Simulation summary

r²SCAN+rVV10 run on Zr2TaSiC4 (space group #156) finished: mean atomic volume = 14.2 Å3/atom
PBEsol run on Pt3Cu4Sn (space group P-1) finished: mean atomic volume = 13.9 Å3/atom